* the reaction Rh(CH2CHCH2)(CO)2* → Rh(CO)2* + CH2CHCH2* on Rh(211) precovered with 11.2 H per nm², 1.07 nm² cell: rev-vdW-DF2 Rh-C separation at the saddle point for the dissociating bond 2.33 Å, absolute value of the transition-state imaginary frequency, frozen slab 111 cm⁻¹, transition-state net Bader charge of the adsorbate -0.13 e, ΔE_ZPE‡ for the forward reaction 0.00 eV